compound & symmetry & case & method & remark & electron effective mass [m_e] \\
\hline
Li7Au2N3 & R-3m, no. 166 & - & PBE & doubtful: the gap is so narrow that the bands may be inverted & 0.18 \\
LaYH6O6 & P-6, no. 174 & in the YInH6O6 lattice & PBE & - & 0.68 \\
MgZn4Se3Te2 & R3m, no. 160 & - & PBE+D4 & - & 0.12 \\
BaPbZr2O6 & Amm2, no. 38 & - & AM05 & - & 0.60 \\
cubic RuO4 & - & - & r²SCAN+D3(BJ) & - & 2.25 \\
Li2GeMoO6 & R-3, no. 148 & P = 4 GPa & PBEsol & doubtful & 1.49 \\
Hf3SiO8 & C2/m, no. 12 & (010) in-plane biaxial strain of -1% & PBE & - & 0.70 \\
CdZnPt2F12 & P-1, no. 2 & - & PBE+rVV10L & doubtful & 2.16 \\